β-Si3N4(0001) termination carrying 6.0 NH2 + 6.0 NH per nm², Zr atom (in C4H14N3Zr; bonded to 3 N, and to 2 N of the surface) of the adsorbed product of the step N-Zr(NMe2)3* + NH3 → N-Zr(NH2)(NMe2)2* + HNMe2 (earlier: Zr(NMe2)4 binds at N-H and loses NMe2 as HNMe2), coverage 0.67 per nm² by PBEsol ΔSCF on r2SCAN+rVV10 geometries (remark: its lab check passed, but had no case like this; its calibration, in a metal, may not carry over; the product may have lower forms; less sure for a transition metal in a compound) → core-level Zr 3d5/2 binding energy (from the vacuum level of the adsorbate-free surface, calibrated to one measured line) 183.85 eV
amorphous InGaZnO4, In atom (bonded to 5 O at 2.08 to 2.27 Å), defect-free, quenched sample 3 by r2SCAN (remark: such values missed their lab check, which had only other elements; a learned potential made the glass) → quadrupole coupling C_Q of ¹¹⁵In -162 MHz, field-gradient asymmetry η 0.59
fluorinated α-Al2O3(0001) with 10.2×10¹⁴ F/cm², reaction AlBr* + F* + SiBr4(g) → AlBr2* + SiFBr3(g) at a top Al atom (originally bonded to 3 F and 3 O), in a rebuilt form of the surface, 1.37 nm² cell by r2SCAN+rVV10 (remark: not checked against measurements; the starting site has a lower form; the surface has many rebuilt forms, and lower ones may exist) → reaction energy of the ligand's uptake -0.20 eV
H-terminated Si(110) (one H per top-layer Si atom), O atom (in Cl2HMoO2; bonded to Mo, and to Si of the surface) of reacted MoO2Cl2 (turned into Cl2HMoO2 (with H from the slab, on Si)), coverage 0.80 per nm² by HSE06 ΔSCF on r2SCAN+rVV10 geometries (remark: not checked against measurements; other products may be lower; less sure, as electrons probably drifted into a level that the hole pulls down) → core-level O 1s binding-energy shift (relative to O bonded to Mo in gaseous MoO2Cl2) -2.33 eV